Calculated properties

When Li2Ti2Tc2O9 in P-3c1 is calculated with r²SCAN, the magnetic moment per atom is 0.0 μB/atom.

We ran r²SCAN on ZrNbAl in Pmmm and found that its magnetic moment per atom is 0.0 μB/atom.